hybrid DFT (HSE06) predicts that a vacancy of C in 4H-SiC (P63mc) (on the quasi-cubic site of C, net spin 1 μB at charge -1 and 0 μB at charge -2) (remark: one charge is never the lowest (negative U); this level is far from its measurements; such values missed their lab check) has a PL band width W(0 K) for hole capture by the -2 state of 0.35 eV.

DD-r²SCAN gives a substitutional rhenium impurity (ReSi) in diamond cubic Si (spin-polarized, total moment 2 μB at charge state +1 and 1 μB at charge state 0) (remark: such values missed their lab check) a spectral width of the emission at T = 0 K (e⁻ capture, initial q = +1) of 0.11 eV.

DD-r²SCAN predicts that molybdenum substituting for hafnium (MoHf) in m-HfO2 (spin-polarized, total moment 0 μB at charge state +2 and 1 μB at charge state +1) (remark: the host also self-traps holes; such values missed their lab check) has a PL band width W(0 K) for hole capture by the +1 state of 0.51 eV.

DD-r²SCAN gives Os on Si's site in β-Si3N4 (P63/m) (net spin 2 μB at charge -4 and 1 μB at charge -5, in a metastable form at charge -4) (remark: one charge is never the lowest (negative U); an unsure charge correction; such values missed their lab check) a spectral width of the emission at T = 0 K (e⁻ capture, initial q = -4) of 0.53 eV and a PL band width W(0 K) for hole capture by the -5 state of 0.51 eV.

HISS gives silver substituting for gallium (AgGa) in wurtzite GaN (spin-polarized, total moment 3 μB at charge state +1 and 2 μB at charge state 0) (remark: such values missed their lab check) a spectral width of the emission at T = 0 K (e⁻ capture, initial q = +1) of 0.36 eV and a PL band width W(0 K) for hole capture by the 0 state of 0.35 eV.

hybrid DFT (HSE06) predicts that manganese substituting for lanthanum (MnLa) in hexagonal La2O3 (spin-polarized, total moment 2 μB at charge state +4 and 1 μB at charge state +3) (remark: the spin is unsure; may be a broken-symmetry spin state; such values missed their lab check) has a spectral width of the emission at T = 0 K (e⁻ capture, initial q = +4) of 0.45 eV.

DFT (r2SCAN) gives Mn on Ga's site in beta-Ga2O3 (C2/m) (on the Ga site with 6 O neighbours at a mean 2.00 Å, net spin 3 μB at charge +1 and 4 μB at charge 0) (remark: the host also self-traps holes; such values missed their lab check) a PL band width W(0 K) for hole capture by the 0 state of 0.55 eV.